crystal; symmetry; theory; result
LiSrC3O3N3; C2/c, #15; r2SCAN meta-GGA; "C–O nearest-neighbor distance 1.28 Å; C–N nearest-neighbor distance 1.34 Å; Li–O nearest-neighbor distance 1.92 Å; Sr–O nearest-neighbor distance 2.62 Å"
MgCuAu4Zn2; R-3m, #166; r2SCAN meta-GGA; "average Bader charge of Mg 1.64 e; average Bader charge of Cu 0.35 e; average Bader charge of Au -0.78 e; average Bader charge of Zn 0.57 e"